{"compound": "OH-terminated α-cristobalite SiO2(101) bearing 4.9 single Si–OH groups per square nanometer", "system": "Mo atom (in Cl3HMoO2; bonded to 2 O and 3 Cl, and to O of the surface) of the adsorbed product of the step O-MoCl4* + H2O2 → O-MoCl3(OOH)* + HCl (earlier: MoCl5 binds at O-H and loses Cl as HCl), areal coverage of 0.61 per square nanometer", "method": "r²SCAN ΔSCF on r²SCAN+rVV10 geometries", "remark": "its lab check passed, but had no case like this; its calibration, in a metal, may not carry over; the product may have lower forms; about the mean of a spin-split line; functionals disagree widely; less sure for a transition metal in a compound", "Mo 3d5/2 binding energy (referenced to the vacuum level of the adsorbate-free surface, calibrated to one measured line) [eV]": 238.28}
{"compound": "ferroelectric orthorhombic hafnia", "system": "complex formed by a substitutional Sr impurity at the Hf site and a H interstitial defect, charge 0, spin 1/2, about C1 symmetry, nucleus: Hf with 7 O at 2.01 to 2.26 Å, 2.08 Å from the atom with the most spin", "method": "DD-PBE0 on HSE06 geometries", "remark": "this charge is never the stable one; the electron may be partly the host's own; the isotropic part lacks core polarization", "isotropic hyperfine coupling constant of ¹⁷⁷Hf [MHz]": -25.1, "¹⁷⁷Hf dipolar HFC A_dip (A∥ = A_iso + 2A_dip) [MHz]": -0.76}